First-principles data

When V<sub>2</sub>ZnO<sub>6</sub> (C2) is calculated with r2SCAN+U, the mass density is 2.21 g/cm^3 and the decomposition energy (negative if stable) is 44 meV/atom.
When Fe<sub>2</sub>Sr<sub>3</sub>O<sub>4</sub>Cl<sub>2</sub> (I4/mmm) is calculated with r2SCAN+U, the mass density is 4.62 g/cm^3 and the decomposition energy (negative if stable) is 39 meV/atom.
We ran r2SCAN meta-GGA on AlRuMnCr (F-43m) and found that its mass density is 7.11 g/cm^3, its cohesive energy (E<sub>coh</sub>) is 4.52 eV/atom and its density of states at the Fermi level is 0.41 per eV per atom.
We ran r2SCAN meta-GGA on Zr<sub>2</sub>Si (I4/mcm) and found that its mass density is 6.01 g/cm^3, its decomposition energy (negative if stable) is -46 meV/atom, its cohesive energy (E<sub>coh</sub>) is 6.18 eV/atom and its density of states at the Fermi level is 0.44 per eV per atom. Experiment gives Zr2Si (I4/mcm) a density of 5.99 g/cm³.
We ran r2SCAN+rVV10 on CrAgS<sub>2</sub> (R3m) and found that its mass density is 5.15 g/cm^3, its decomposition energy (negative if stable) is -30 meV/atom and its cohesive energy (E<sub>coh</sub>) is 4.00 eV/atom.
We ran r2SCAN+rVV10 on CuBr2 (P21/c) and found that its mass density is 5.13 g/cm^3 and its cohesive energy (E<sub>coh</sub>) is 2.74 eV/atom. Experiment gives CuBr2 (C2/m) a density of 4.71 g/cm³ (293 K) and a cohesive energy of 2.27 eV per atom (heats of formation).
We ran DFT (PBE) on Ag<sub>2</sub>O (I4<sub>1</sub>/amd) and found that its mass density is 8.10 g/cm^3, its decomposition energy (negative if stable) is 129 meV/atom, its cohesive energy (E<sub>coh</sub>) is 2.69 eV/atom and its density of states at the Fermi level is 0.29 per eV per atom. In experiments on Ag2O (Pn-3m), the cohesive energy is 849.32 kJ/mol, or 2.9342 eV per atom (enthalpy of atomisation at 298 K). In experiments on Ag2O (cubic, Pn-3m), the density is 7.143 g/cm³ (289.8 K).
We ran r2SCAN+U on RuFeI<sub>6</sub> (P-31m) and found that its mass density is 5.04 g/cm^3 and its decomposition energy (negative if stable) is 58 meV/atom.
When IrLiTe<sub>2</sub> (P-3m1) is calculated with r2SCAN meta-GGA, the mass density is 8.56 g/cm^3.
We ran r2SCAN meta-GGA on RbY2SbSe2 (P-3m1) and found that its mass density is 4.90 g/cm^3, its decomposition energy (negative if stable) is 14 meV/atom and its cohesive energy (E<sub>coh</sub>) is 4.57 eV/atom.
When NaEuS2 (R-3m) is calculated with r2SCAN meta-GGA, the mass density is 4.17 g/cm^3, the decomposition energy (negative if stable) is 38 meV/atom, the cohesive energy (E<sub>coh</sub>) is 4.09 eV/atom and the density of states at the Fermi level is 0.63 per eV per atom.
We ran r2SCAN meta-GGA on MoPt (Pmma) and found that its mass density is 15.98 g/cm^3, its cohesive energy (E<sub>coh</sub>) is 6.00 eV/atom and its density of states at the Fermi level is 0.69 per eV per atom. Experimentally, MoPt (phase not stated) has a density of 15.7 g/cm³ (approximate).
We ran r2SCAN meta-GGA on LaTiB<sub>2</sub>O<sub>6</sub> (P-1) and found that its mass density is 4.41 g/cm^3, its decomposition energy (negative if stable) is 41 meV/atom and its cohesive energy (E<sub>coh</sub>) is 6.89 eV/atom.
We ran r2SCAN meta-GGA on IrRb<sub>3</sub>O<sub>2</sub> (P4<sub>2</sub>/mnm) and found that its mass density is 5.21 g/cm^3, its decomposition energy (negative if stable) is 17 meV/atom and its cohesive energy (E<sub>coh</sub>) is 3.53 eV/atom.
We ran r2SCAN+rVV10 on Be<sub>2</sub>LiCsO<sub>3</sub> (Cm) and found that its mass density is 3.15 g/cm^3, its decomposition energy (negative if stable) is 61 meV/atom and its cohesive energy (E<sub>coh</sub>) is 5.07 eV/atom.
We ran DFT (PBE) on FeKO<sub>2</sub> (Pna2<sub>1</sub>) and found that its mass density is 3.20 g/cm^3, its decomposition energy (negative if stable) is -110 meV/atom and its cohesive energy (E<sub>coh</sub>) is 4.54 eV/atom.